DFT results

Task: estimate the r²SCAN result for MgTi2S4 (space group C2/m).
Answer: density of states at the Fermi level 0.25 per eV per atom

Q: What does r²SCAN give for Na4Bi3InS8 (space group R-3m)?
A: The E above hull is 12 meV per atom, the E_coh is 3.25 eV/atom, the mass density is 4.87 g/cm^3 and the formation energy E_f calculated with spin–orbit coupling (SOC) is -0.854 eV/atom.